an O vacancy holding one H in amorphous In-Ga-Sn oxide (In:Ga:Sn = 1:1:1), mean over sites
functional: r²SCAN
remark: a learned potential made the glass; not checked against measurements; in r2SCAN it would probably ionise first at some sites
lowest single-hop barrier (charge +1, from H on metal to a hydroxyl): 1.21 eV

O-vacancy defect in a-In-Ga-Zn-O of metal composition In:Ga:Zn = 1:3:6 (atomic), mean over 4 sites with 1 Ga + 2 Zn around the O site
functional: HSE
remark: a learned potential made the glass; not checked against measurements
lowest single-hop barrier (charge +2, the vacancy moves): 0.80 eV

interstitial F in amorphous In-Ga-Zn oxide (In:Ga:Zn = 5:1:6), mean over sites
functional: HSE
remark: a learned potential made the glass; not checked against measurements; a lower hop is often missed; one hop doesn't show how mobile it is
lowest single-hop barrier (charge -1, F moves to another place): 0.92 eV

an O vacancy in amorphous In-Ga-Zn oxide (In:Ga:Zn = 1:4:1), mean over 3 sites with 1 In + 1 Ga + 1 Zn around the O site
functional: HSE
remark: a learned potential made the glass; not checked against measurements
lowest single-hop barrier (charge +2, the vacancy moves): 0.44 eV

one F atom replacing one O atom in amorphous In-Zn oxide (In:Zn atomic ratio 1:2), mean over sites
functional: HISS
remark: a learned potential made the glass; not checked against measurements; a lower hop is often missed; one hop doesn't show how mobile it is
lowest single-hop barrier (charge +1, F moves to another place): 1.25 eV

H-occupied O vacancy in amorphous In-Sn oxide with In:Sn = 5:1, mean over sites
functional: DD-PBE0
remark: a learned potential made the glass; not checked against measurements; in r2SCAN it would probably ionise first at most sites
lowest single-hop barrier (charge +1, H moves among the metals): 1.63 eV

interstitial oxygen in amorphous indium zinc oxide (In:Zn = 5:1), mean over sites
functional: HISS
remark: a learned potential made the glass; not checked against measurements; it may sooner change its charge at most sites; a lower hop is often missed
lowest single-hop barrier (charge -2, the spare oxide ion moves on): 0.92 eV
lowest single-hop barrier (charge 0, the O-O bond passes to another pair of O): 1.90 eV

interstitially incorporated O₂ molecule in amorphous indium-gallium oxide (In:Ga molar ratio of 1:2), mean over sites beside voids
functional: DD-PBE0
remark: a learned potential made the glass; not checked against measurements; it may sooner change its charge at most sites; a lower hop is often missed; one hop doesn't show how mobile it is; the sites that gave a value needn't be typical
lowest single-hop barrier (charge 0, O2 moves to another place): 1.60 eV